Calculated properties

Compound; Symmetry; Case; Theory; Remark; Result; experiment
In2O3; Pbcn; +1.5% uniaxial strain along [010]; HSE06; -; calculated minimum direct energy gap 2.414 eV; unstrained In2O3 (cubic, Ia-3): band gap 2.8 eV
K2GaF5; P4/mmm; -; PBEsol; -; E_f -2.80 eV/atom; -
Zr3SiO8; I-42m; -; r2SCAN; -; atomic volume 10.7 Å3/atom; -
niobium diselenide; P6_3/mmc, hexagonal; -; HSE06+D3(BJ); without LO-TO splitting; highest Γ-point phonon frequency 340 1/cm; -
In3Ga2P5; Imm2, orthorhombic; -; r2SCAN; -; harmonic average of the effective mass of holes over crystal directions 0.204 m₀; -
Heusler Co2MnGa; Fm-3m; +4.5% uniaxial strain along [111]; HISS; doubtful; lowest Γ-point phonon frequency excluding acoustic modes (imaginary reported as negative) 137.9 1/cm; -
Au2Ag3; I4/mmm, tetragonal; at 3 GPa; HSE06; without LO-TO splitting; highest Γ-point phonon frequency 151 1/cm; -
NiRh5; P-6m2, hexagonal; -; PET-OMat-S (machine-learned potential); -; "elastic stiffness constant C44 54.26 GPa; Poisson's ratio (Hill) 0.336; polycrystalline longitudinal elastic wave velocity vl 5.408 km/s; transverse acoustic velocity vT in polycrystalline form 2.687 km/s; θD^el 375.5 K"; -
Na2CdBr4; Cmmm, orthorhombic; -; MACE-MPA-0 (machine-learned potential); -; atomic volume 30.9 Å3/atom; -
Nb3Co; Pm-3n, cubic; -; MACE-MPA-0 (machine-learned potential); -; "polycrystalline longitudinal elastic wave velocity vl 5.859 km/s; transverse acoustic velocity vT in polycrystalline form 2.802 km/s; θD^el 370.5 K"; -
K3Tl2InO6; C2/m; -; MACE-MPA-0 (machine-learned potential); -; "Voigt–Reuss–Hill shear modulus 31.72 GPa; Hill-averaged Young's modulus 82.98 GPa; Poisson's ratio (Hill) 0.308; polycrystalline longitudinal elastic wave velocity vl 4.230 km/s; transverse acoustic velocity vT in polycrystalline form 2.228 km/s; θD^el 294.6 K"; -
Sr2MnO2F2; I4/mmm, tetragonal; keeping the Sr2CuO2F2 lattice; BLYP+SOC; -; "electronic density of states near the Fermi level (within about 0.2 eV) 0.336 states/eV per atom; maximum atom-resolved spin moment 3.013 μ_B; highest atom-resolved orbital moment mL in absolute value 0.034 μ_B"; -